Relaxed structures from a DFT study of interstitial H near the interface of HfO2 on Ga-terminated GaAs(001)

They can include metastable forms and reference structures, such as a clean host or a free molecule. Learned potentials proposed many of the starting structures, and made any amorphous part.

A periodic cell (As40Ga48H3Hf38O87, charge -1), relaxed in HSE06:
216
Lattice="11.3358 0 0 0 11.3358 0 0.2078 -0.655 27.7449" pbc="T T T"
Ga 5.956 2.444 0.052
Ga 5.464 8.258 0.169
Ga 8.227 0.044 0.26
Ga 3.32 10.803 0.288
Ga 11.058 2.909 0.425
Ga 2.598 5.446 0.409
Ga 0.442 8.061 0.57
Ga 8.727 5.374 0.788
As 4.386 1.261 1.61
As 7.144 9.595 1.607
As 9.86 1.234 1.734
As 4.236 6.796 1.731
As 7.105 3.928 1.787
As 1.645 9.735 1.804
As 1.38 3.985 1.865
As 10.098 6.958 1.964
Ga 2.947 2.587 3.132
Ga 5.721 5.448 3.14
Ga 5.789 11.118 3.051
Ga 0.081 11.167 3.091
Ga 2.924 8.247 3.242
Ga 8.573 8.398 3.208
Ga 8.553 2.625 3.261
Ga 0.101 5.473 3.348
As 1.489 1.22 4.561
As 7.137 1.185 4.612
As 4.313 4.058 4.588
As 7.15 6.896 4.56
As 4.355 9.746 4.558
As 10.02 9.797 4.6
As 9.962 4.056 4.673
As 1.524 6.901 4.714
Ga 0.096 2.645 6.024
Ga 5.75 2.659 6.009
Ga 8.544 5.51 6.043
Ga 5.755 8.338 5.994
Ga 0.077 8.366 6.046
Ga 2.908 11.14 5.993
Ga 8.598 11.186 6.048
Ga 2.952 5.482 6.076
As 4.319 1.252 7.405
As 1.499 4.07 7.441
As 9.971 6.949 7.43
As 7.155 9.762 7.426
As 10.011 1.273 7.479
As 7.144 4.093 7.478
As 4.354 6.947 7.47
As 1.491 9.777 7.482
Ga 5.745 -0.13 8.842
Ga 2.951 2.686 8.842
Ga 0.068 5.52 8.813
Ga 0.079 -0.129 8.927
Ga 8.597 2.699 8.908
Ga 5.758 5.548 8.919
Ga 2.924 8.365 8.904
Ga 8.56 8.367 8.853
As 1.477 6.894 10.249
As 1.561 1.315 10.29
As 7.147 1.276 10.296
As 4.321 4.11 10.297
As 10.012 4.167 10.304
As 7.17 7.002 10.327
As 4.349 9.828 10.303
As 9.907 9.808 10.286
Ga 11.338 8.325 11.578
Ga 5.76 2.72 11.723
Ga 0.192 2.792 11.667
Ga 2.88 5.502 11.732
Ga 8.602 5.603 11.741
Ga 8.462 -0.166 11.805
Ga 2.969 -0.066 11.756
Ga 5.777 8.466 11.761
As 10.055 1.368 12.931
As 1.462 9.721 12.89
As 4.32 6.998 13.02
As 4.389 1.382 13.248
As 7.16 4.204 13.15
As 9.955 7.048 13.175
As 1.51 4.127 13.272
As 7.028 9.839 13.379
Ga 11.142 10.924 14.127
Ga 8.565 2.622 14.344
Ga 2.804 8.327 14.379
Ga 5.565 5.528 14.484
Ga 0.28 5.883 14.503
Ga 3.257 3.03 14.699
Ga 8.698 8.566 14.704
Ga 6.028 0.394 14.832
O 9.76 10.049 15.013
O 7.652 1.226 15.065
O 1.652 7.024 15.062
O 4.278 4.453 15.321
H 3.434 9.328 15.373
O 0.528 -0.04 15.784
O 8.985 3.068 16.104
O 3.102 2.107 16.232
O 11.094 5.511 16.249
O 5.9 6.199 16.166
O 8.189 7.841 16.342
O 10.884 8.209 16.481
O 5.832 1.02 16.605
O 5.456 9.237 16.903
Hf 10.452 10.271 17.023
Hf 1.638 0.98 17.095
Hf 1.402 7.094 17.127
O 3.324 -0.119 17.206
Hf 7.846 1.564 17.231
O 0.784 2.832 17.151
O 3.455 7.363 17.187
Hf 10.425 3.875 17.292
Hf 4.214 5.352 17.265
O 8.742 -0.114 17.367
Hf 6.369 7.677 17.497
O 2.2 5.223 17.642
Hf 9.701 7.362 17.834
O 1.644 9.055 17.776
Hf 3.732 9.439 17.982
Hf 4.551 1.487 18.069
O 11.357 0.349 18.277
O 4.086 3.578 18.307
O 9.276 5.367 18.26
O 9.326 2.394 18.547
O 5.326 6.191 18.687
O 0.183 6.998 18.823
O 10.25 9.187 18.766
O 6.582 2.022 18.917
Hf 1.991 3.634 18.874
O 7.923 7.894 18.857
O 2.481 1.614 19.01
O 4.859 -0.118 19.222
O 11.305 3.987 19.194
O 4.992 8.582 19.426
Hf 0.823 8.964 19.672
Hf 10.424 1.215 19.922
O 2.608 10.085 19.941
O 2.514 7.327 20.065
Hf 9.639 4.758 20.16
Hf 4.495 6.86 20.524
O 7.7 4.326 20.559
O 8.651 0.653 20.659
O 2.282 4.534 20.668
O 0.165 10.751 20.705
Hf 7.395 2.251 20.818
Hf 8.046 8.148 20.807
Hf 5.011 10.113 20.864
Hf 2.15 0.379 21.094
O 0.677 1.897 21.083
O 9.293 6.564 21.091
O 6.479 6.954 21.129
O 9.684 2.89 21.179
O 5.031 4.878 21.252
O 6.833 9.635 21.423
Hf 1.493 6.382 21.53
O 0.446 8.159 21.535
O 11.172 5.142 21.604
O 9.269 9.505 21.672
O 6.224 0.798 21.807
O 3.438 2.084 21.792
O 4.429 8.377 22.018
O 3.825 -0.267 22.091
Hf 6.791 5.246 22.181
Hf 3.534 3.986 22.271
O 3.256 6.195 22.44
Hf 8.013 -0.354 22.467
Hf 11.307 3.226 22.486
O 6.867 3.257 22.698
Hf 11.072 9.864 22.665
O 1.52 -0.514 22.845
Hf 10.062 6.378 23.113
H 8.159 1.487 23.191
O 7.99 6.612 23.227
O 9.927 0.097 23.292
Hf 4.491 1.092 23.428
O 1.79 3.814 23.363
O 9.934 4.345 23.63
O 0.741 6.49 23.58
Hf 4.229 7.533 23.84
O 10.157 8.356 23.773
O 5.617 5.806 23.941
O 4.495 3.296 24.025
O 11.484 2.087 24.108
O 7.664 10.22 24.262
O 4.392 10.475 24.505
O 2.794 1.219 24.609
Hf 7.268 2.575 24.576
O 6.077 0.957 24.681
O 2.536 8.35 24.666
O 5.876 8.237 24.763
Hf 2.326 10.416 24.82
O 11.512 10.234 24.904
O 7.621 4.556 25.128
Hf 10.431 0.704 25.176
Hf 1.754 2.87 25.23
O 3.392 5.986 25.166
Hf 7.325 6.722 25.166
O 9.573 6.383 25.265
O 9.061 2.26 25.44
Hf 1.49 6.517 25.435
Hf 6.144 10.208 25.472
Hf 4.907 4.605 25.595
Hf 9.753 4.371 25.67
O 0.538 4.618 25.668
Hf 9.938 8.737 25.683
O 8.056 8.306 26.25
O 5.977 2.973 26.403
O 0.508 1.71 26.495
O 9.593 10.615 26.544
O 3.21 3.801 26.585
O 11.5 7.842 26.558
O 5.92 6.191 26.658
O 2.425 10.643 26.728
O 6.952 0.174 27.15
H 8.457 5.443 27.198
O 4.967 9.197 27.222
O 1.865 6.243 27.532
O 10.13 3.618 27.603

A periodic cell (As40Ga48H3Hf38O87, charge -1), relaxed in HSE06:
216
Lattice="11.3358 0 0 0 11.3358 0 0.2078 -0.655 27.7449" pbc="T T T"
Ga 5.939 2.439 0.061
Ga 5.515 8.256 0.188
Ga 8.248 0.099 0.266
Ga 3.325 10.79 0.256
Ga 11.228 2.844 0.404
Ga 2.619 5.455 0.369
Ga 0.417 8.024 0.571
Ga 8.739 5.241 0.666
As 4.38 1.24 1.606
As 7.174 9.618 1.596
As 9.916 1.244 1.728
As 4.251 6.799 1.713
As 7.113 3.895 1.779
As 1.639 9.719 1.768
As 1.448 3.992 1.871
As 10.027 6.903 1.875
Ga 5.799 11.115 3.045
Ga 2.976 2.582 3.146
Ga 5.736 5.447 3.122
Ga 0.095 11.15 3.088
Ga 2.933 8.25 3.22
Ga 8.582 8.377 3.181
Ga 8.583 2.613 3.255
Ga 0.08 5.463 3.291
As 4.36 9.741 4.55
As 1.501 1.211 4.557
As 7.155 1.176 4.602
As 4.343 4.054 4.588
As 7.157 6.893 4.551
As 10.032 9.771 4.584
As 9.974 4.056 4.664
As 1.513 6.892 4.67
Ga 0.104 2.636 6.017
Ga 5.773 2.652 6.011
Ga 8.554 5.507 6.037
Ga 5.756 8.33 5.989
Ga 0.089 8.351 6.038
Ga 2.917 11.135 5.993
Ga 8.608 11.165 6.037
Ga 2.947 5.478 6.05
As 4.331 1.247 7.403
As 1.506 4.066 7.433
As 9.979 6.943 7.429
As 7.159 9.752 7.423
As 10.015 1.261 7.471
As 7.158 4.089 7.481
As 4.348 6.939 7.46
As 1.497 9.769 7.479
Ga 5.752 -0.137 8.845
Ga 2.957 2.682 8.838
Ga 0.074 5.511 8.815
Ga 0.082 -0.137 8.927
Ga 8.606 2.688 8.913
Ga 5.758 5.542 8.915
Ga 2.927 8.358 8.907
Ga 8.563 8.359 8.854
As 1.565 1.312 10.29
As 7.149 1.27 10.305
As 4.323 4.105 10.299
As 10.018 4.16 10.311
As 1.478 6.888 10.256
As 7.17 6.995 10.33
As 4.355 9.822 10.308
As 9.907 9.801 10.29
Ga 11.333 8.315 11.588
Ga 5.761 2.719 11.732
Ga 0.198 2.786 11.679
Ga 2.883 5.497 11.739
Ga 8.46 -0.176 11.817
Ga 2.972 -0.069 11.76
Ga 8.601 5.595 11.751
Ga 5.779 8.458 11.773
As 10.052 1.365 12.939
As 1.463 9.714 12.89
As 4.321 6.991 13.033
As 7.154 4.208 13.167
As 9.947 7.041 13.194
As 4.387 1.386 13.259
As 1.512 4.13 13.285
As 7.026 9.827 13.399
Ga 11.138 10.913 14.125
Ga 8.555 2.617 14.352
Ga 2.802 8.325 14.387
Ga 5.57 5.545 14.522
Ga 0.275 5.881 14.527
Ga 3.266 3.047 14.715
Ga 8.689 8.55 14.745
Ga 6.019 0.393 14.846
O 9.768 10.025 15.018
O 7.653 1.209 15.071
O 1.642 7.032 15.084
O 4.287 4.464 15.353
H 3.449 9.322 15.372
O 0.53 -0.055 15.779
O 8.962 3.068 16.114
O 3.097 2.111 16.238
O 5.898 6.226 16.205
O 11.075 5.496 16.264
O 8.19 7.866 16.411
O 10.869 8.183 16.52
O 5.83 1.03 16.622
O 5.454 9.252 16.954
Hf 10.46 10.25 17.023
Hf 1.635 0.973 17.086
Hf 1.396 7.107 17.149
O 3.327 -0.123 17.217
Hf 7.848 1.55 17.234
O 0.762 2.826 17.155
O 3.447 7.383 17.227
Hf 10.401 3.875 17.31
Hf 4.217 5.377 17.3
O 8.752 -0.122 17.366
O 2.193 5.226 17.622
Hf 6.37 7.699 17.564
O 1.634 9.077 17.785
Hf 9.69 7.366 17.909
Hf 3.733 9.45 18.037
Hf 4.533 1.495 18.078
O 11.367 0.331 18.272
O 4.081 3.585 18.313
O 9.237 5.357 18.312
O 9.318 2.373 18.544
O 5.319 6.218 18.731
Hf 1.968 3.636 18.844
O 10.248 9.198 18.783
O 0.19 7.004 18.859
O 2.471 1.617 18.986
O 6.59 2.026 18.951
O 7.912 7.876 18.953
O 11.287 4.003 19.196
O 4.842 -0.093 19.256
O 5.045 8.616 19.477
Hf 0.821 8.987 19.682
Hf 10.404 1.162 19.915
O 2.607 10.11 19.953
O 2.519 7.389 20.068
Hf 9.616 4.726 20.2
O 8.624 0.588 20.648
O 2.262 4.625 20.597
Hf 4.5 6.906 20.584
O 11.483 10.747 20.715
Hf 7.369 2.193 20.835
O 7.717 4.253 20.845
Hf 8.016 8.052 20.924
Hf 5.06 10.164 20.922
O 0.685 1.884 21.037
Hf 2.157 0.398 21.075
O 9.684 2.81 21.14
O 9.361 6.553 21.09
O 5.017 4.918 21.242
O 6.468 6.868 21.265
Hf 1.46 6.418 21.505
O 6.836 9.561 21.55
O 3.469 2.212 21.615
O 11.166 5.088 21.608
O 0.449 8.189 21.551
O 6.208 0.648 21.729
O 9.274 9.458 21.737
O 4.428 8.452 22.032
O 3.84 -0.165 22.137
Hf 3.471 4.115 22.184
Hf 6.681 5.154 22.395
O 3.208 6.283 22.44
Hf 8.052 -0.399 22.483
Hf 11.284 3.169 22.457
O 6.307 2.983 22.707
Hf 11.082 9.842 22.693
O 1.519 -0.508 22.808
H 8.107 1.567 23.036
Hf 4.648 1.383 23.126
Hf 10.066 6.299 23.138
O 1.734 3.833 23.245
O 8.01 6.603 23.226
O 9.953 0.132 23.292
O 9.878 4.233 23.585
O 0.722 6.427 23.575
O 10.192 8.304 23.837
O 5.465 5.978 23.893
Hf 4.26 7.773 23.912
O 0.24 2.11 24.124
O 4.128 3.428 24.091
O 7.723 10.297 24.343
O 2.965 1.166 24.456
O 4.383 9.974 24.477
O 5.941 0.893 24.628
Hf 7.222 2.496 24.637
O 2.372 8.36 24.591
O 7.169 4.51 24.71
Hf 2.412 10.465 24.725
O 6.071 8.227 24.818
O 0.212 10.273 24.895
Hf 2.021 2.883 25.069
Hf 10.528 0.734 25.185
O 9.585 6.133 25.247
Hf 7.409 6.722 25.187
O 3.469 6.163 25.292
O 9.069 2.266 25.422
Hf 1.541 6.607 25.406
Hf 4.954 4.71 25.541
Hf 6.122 10.203 25.465
Hf 10.071 4.228 25.632
O 0.695 4.57 25.61
Hf 10.015 8.844 25.713
O 8.244 8.196 26.305
O 6.029 2.94 26.365
O 0.644 1.708 26.451
O 3.3 3.834 26.58
O 11.503 7.843 26.556
O 2.531 10.691 26.644
O 9.644 10.693 26.567
O 6.034 6.18 26.678
H 8.42 5.04 26.964
O 6.966 0.195 27.128
O 5.001 9.183 27.226
O 1.826 6.219 27.516
O 10.286 3.557 27.618

A periodic cell (As40Ga48H2Hf38O87), relaxed in r2SCAN:
215
Lattice="11.3358 0 0 0 11.3358 0 0.2078 -0.655 27.7449" pbc="T T T"
Ga 5.515 8.206 0.225
Ga 3.388 10.792 0.241
Ga 8.361 0.294 0.282
Ga 11.114 3.007 0.347
Ga 2.594 5.484 0.439
Ga 5.92 2.669 0.527
Ga 0.47 8.097 0.557
Ga 8.735 5.546 0.751
As 7.211 9.712 1.536
As 4.363 1.227 1.684
As 10.004 1.334 1.754
As 4.248 6.817 1.772
As 1.699 9.766 1.781
As 1.394 4.024 1.877
As 7.211 4.14 1.963
As 10.172 7.005 1.994
Ga 5.837 11.127 3.082
Ga 0.166 11.213 3.103
Ga 2.946 2.623 3.169
Ga 8.629 8.488 3.165
Ga 8.639 2.683 3.288
Ga 5.751 5.568 3.256
Ga 2.951 8.299 3.258
Ga 0.143 5.513 3.377
As 7.188 1.233 4.598
As 1.526 1.258 4.606
As 4.338 4.096 4.606
As 7.206 7.019 4.59
As 4.392 9.776 4.582
As 10.07 9.852 4.591
As 10.015 4.108 4.714
As 1.566 6.94 4.727
Ga 8.637 -0.109 6.038
Ga 5.786 2.689 6.007
Ga 8.573 5.57 6.047
Ga 0.107 8.404 6.043
Ga 5.79 8.395 6.031
Ga 2.955 11.177 6.016
Ga 0.128 2.683 6.057
Ga 2.978 5.515 6.091
As 4.364 1.288 7.417
As 10.005 6.989 7.435
As 7.194 9.817 7.433
As 10.036 1.302 7.482
As 1.534 4.106 7.459
As 7.169 4.134 7.468
As 4.386 6.974 7.472
As 1.525 9.803 7.481
Ga 2.983 2.716 8.846
Ga 0.09 5.547 8.816
Ga 8.583 8.4 8.843
Ga 0.107 -0.107 8.913
Ga 5.778 -0.103 8.851
Ga 8.614 2.728 8.892
Ga 5.768 5.563 8.915
Ga 2.951 8.381 8.897
As 1.509 6.909 10.247
As 1.586 1.333 10.271
As 7.178 1.3 10.29
As 4.337 4.135 10.314
As 10.028 4.184 10.29
As 7.177 7.029 10.3
As 4.37 9.843 10.294
As 9.941 9.825 10.27
Ga 0.205 2.795 11.639
Ga 11.375 8.345 11.55
Ga 2.982 -0.056 11.734
Ga 5.77 2.714 11.706
Ga 8.593 5.621 11.691
Ga 5.782 8.467 11.746
Ga 8.504 -0.147 11.776
Ga 2.882 5.516 11.755
As 10.103 1.36 12.919
As 1.476 9.74 12.881
As 4.325 7.019 13.046
As 7.174 4.205 13.102
As 9.973 7.048 13.103
As 4.397 1.369 13.227
As 1.497 4.1 13.278
As 7.068 9.84 13.328
Ga 11.192 10.945 14.158
Ga 8.608 2.646 14.267
Ga 5.524 5.437 14.417
Ga 2.764 8.322 14.376
Ga 0.227 5.852 14.455
Ga 8.768 8.582 14.595
Ga 3.225 2.96 14.697
Ga 6.04 0.333 14.771
O 7.613 1.295 14.985
O 1.596 6.997 14.994
O 9.775 10.08 15.014
O 4.217 4.412 15.312
H 3.271 9.355 15.429
O 0.586 -0.091 15.835
O 9.068 3.034 16.038
O 5.924 6.057 16.106
O 3.157 1.972 16.218
O 8.236 7.753 16.178
O 11.04 5.545 16.259
O 10.871 8.185 16.425
O 5.876 0.826 16.579
O 5.44 9.125 16.742
O 3.372 7.301 16.996
Hf 10.463 10.224 17.033
Hf 7.868 1.566 17.095
O 0.828 2.768 17.145
Hf 1.337 7.028 17.055
Hf 1.663 0.918 17.198
Hf 4.197 5.349 17.241
Hf 10.474 3.825 17.282
Hf 6.456 7.602 17.258
O 3.421 -0.169 17.438
O 8.773 -0.111 17.378
O 2.18 5.197 17.646
Hf 9.704 7.219 17.722
O 1.577 9.003 17.731
Hf 3.69 9.251 17.773
Hf 4.576 1.578 17.95
O 4.104 3.603 18.262
O 9.207 5.246 18.262
O 11.378 0.27 18.351
O 9.389 2.383 18.51
O 6.582 2.292 18.552
O 5.267 6.428 18.59
O 7.906 7.708 18.703
O 10.159 9.077 18.745
O 0.143 6.946 18.775
Hf 1.984 3.629 18.94
O 2.544 1.647 19.024
O 11.315 4.025 19.175
O 4.852 8.889 19.385
Hf 0.757 8.892 19.628
O 5.151 0.599 19.66
Hf 10.235 1.175 19.942
O 2.566 10.093 19.908
O 2.441 7.357 20.007
Hf 9.487 4.504 20.148
Hf 4.439 7.099 20.47
O 8.328 0.824 20.648
Hf 6.537 1.973 20.586
Hf 8.013 8.127 20.61
O 2.338 4.508 20.718
O 11.341 10.646 20.736
O 7.528 3.849 20.825
Hf 4.918 10.322 20.934
O 0.737 1.837 20.953
O 5.012 5.179 20.977
O 6.86 9.713 20.953
Hf 1.961 0.226 21.055
O 9.877 2.796 21.148
O 8.862 6.246 21.156
O 6.427 7.156 21.275
O 11.054 5.158 21.473
Hf 1.436 6.312 21.478
O 0.31 8.045 21.468
O 9.223 9.327 21.637
O 4.893 2.682 21.731
O 3.709 0.298 22.018
Hf 6.772 5.329 22.012
O 4.353 8.607 21.964
O 6.172 0.428 22.12
Hf 8.025 -0.499 22.309
Hf 11.453 3.212 22.375
Hf 3.826 4.261 22.379
O 3.255 6.368 22.371
Hf 11.023 9.727 22.669
O 1.558 10.495 22.748
O 1.935 3.759 23.145
Hf 9.984 6.237 23.084
O 9.848 0.058 23.202
Hf 4.824 1.328 23.522
O 9.996 4.202 23.518
O 7.921 6.236 23.462
O 0.687 6.344 23.497
O 5.429 5.177 23.604
O 6.591 2.474 23.732
Hf 4.093 7.693 23.805
O 10.077 8.232 23.778
O 0.329 1.981 23.952
O 7.561 10.064 24.056
O 4.024 3.181 24.278
O 4.331 9.777 24.348
O 2.894 0.995 24.547
O 2.298 8.23 24.606
O 5.916 7.777 24.658
Hf 2.369 10.331 24.738
O 11.5 10.15 24.826
Hf 2.001 2.816 25.045
Hf 10.606 0.679 25.111
O 3.399 6.003 25.085
O 5.816 0.492 25.165
O 9.681 6.172 25.307
Hf 6.105 9.744 25.32
O 9.212 2.08 25.388
Hf 1.443 6.44 25.393
Hf 7.508 6.437 25.413
Hf 7.189 2.172 25.52
Hf 9.898 4.132 25.533
O 0.677 4.475 25.523
O 7.801 4.3 25.585
Hf 4.815 4.576 25.619
Hf 9.94 8.751 25.675
O 8.028 8.27 26.164
O 0.569 1.732 26.433
O 9.566 10.642 26.459
O 3.165 3.846 26.625
O 11.453 7.825 26.552
O 5.741 3.019 26.719
O 5.861 6.1 26.669
O 2.48 10.507 26.658
O 5.063 9.149 27.186
O 7.388 0.923 27.381
H 8.242 5.917 27.524
O 1.849 6.245 27.49
O 10.104 3.716 27.573
